Task: estimate the PET-OMat-S (machine-learned potential) result for OsTlCl$_{6}$ (R$\bar{3}$m, no. 166) (remark: doubtful: it relaxed to a cell whose proportions differ from the given one's by over 8%).
Answer: ΔE$_{f}$ -0.8 eV/atom

Task: estimate the SCAN+rVV10 result for rhombohedral BaSrSe2O6 (R-3, no. 148).
Answer: ΔE$_{f}$ -2.1 eV/atom

Task: estimate the GGA-PBEsol result for Pb$_{2}$IrBiO$_{6}$ (R$\bar{3}$, no. 148).
Answer: ΔE$_{f}$ -1.0 eV/atom

Q: What does HSE06 give for Ag2CdGeTe4 (I-42m)?
A: The calculated bandgap energy is 0.5 eV.

Task: estimate the PET-OMAD-S (machine-learned potential) result for CsRbV$_{2}$N$_{4}$ (F$\bar{4}$3m, no. 216) (+1% [110] uniaxial strain).
Answer: lowest Γ-point phonon frequency excluding acoustic modes (imaginary reported as negative) 40.58 cm-1

Q: What does HSEsol give for GeSi$_{6}$C (R3m, no. 160) (+2.4% [1$\bar{1}$00] uniaxial strain)?
A: The volume is 18 A^3/atom.

Task: estimate the r²SCAN-L result for TiW$_{3}$CN$_{3}$ (Pmm2, no. 25).
Answer: ΔE$_{f}$ -0.7 eV/atom

Task: estimate the r²SCAN result for ZnCd3Al4As4O4 (P1).
Answer: electron effective mass 0.15 m0

Q: What does HSE06 give for SnSiGe$_{2}$ (P$\bar{4}$m2, no. 115)?
A: The max. Γ phonon freq. (computed cell) is 384.8 cm-1 and the energy relative to the composition-weighted average of SiGe and SnGe in their F$\bar{4}$3m forms is 49.41 meV atom⁻¹.

Task: estimate the r²SCAN-L result for L12 Ni$_{3}$Ge (+1.6% [111] uniaxial strain).
Answer: calculated bandgap energy 0.0 eV

Q: What does r²SCAN give for Rb2CaSnO4 (P2/m)?
A: The volume is 16 A^3/atom.

Q: What does PET-OMat-S (machine-learned potential) give for Y$_{2}$LaSi$_{6}$ (P6/mmm, no. 191)?
A: The stiffness matrix element C44 is 50.86 GPa and the Poisson's ratio ν$_{H}$ in the Hill approximation is 0.358.

Task: estimate the LDA result for MgSc$_{2}$SiN$_{4}$ (I$\bar{4}$2m, no. 121).
Answer: volume 12 A^3/atom

Q: What does r²SCAN give for RbKAuAs (Ama2, no. 40) (pressure: 3 GPa) (remark: doubtful)?
A: The static relative permittivity is 10.

Task: estimate the PET-OMat-S (machine-learned potential) result for Nb$_{5}$Ir (Cmmm, no. 65).
Answer: Voigt–Reuss–Hill shear modulus 68.53 GPa, E$_{Hill}$ 184.6 GPa, Poisson's ratio ν$_{H}$ in the Hill approximation 0.346, v$_{L}$ (polycrystal) 5.305 km s⁻¹, polycrystalline transverse sound velocity 2.572 km s⁻¹ and Debye temperature from elastic constants 331.2 K

Q: What does GGA-PBEsol give for ZnZr$_{2}$Ti (P4/mmm, no. 123) (remark: doubtful: it relaxed to a cell whose proportions differ from the given one's by over 8%)?
A: The bulk modulus B is 108 GPa.